Computed values

Q: What does GGA-PBEsol give for TaTiZnSi [Fmmm] (remark: doubtful: the cell and its end members may not have kept one structure)?
A: The energy of mixing from Ti2ZnSi and Ta2ZnSi in the Pmmm structure is -21.72 meV/atom.